Crystal  Case  Method  Remark  ¹⁴N nuclear quadrupole coupling constant [MHz]  N↑ − N↓ in the atom's Voronoi cell [electrons]
wurtzite aluminum nitride  C_N-Ca_Al pair, charge +1, spin 1/2, about Cs symmetry, nucleus: N with 3 Al at 1.90 to 1.94 Å and 1 Ca at 2.23 Å, with the most spin  r²SCAN on HSE06 geometries  this charge is never the stable one  4.51  0.672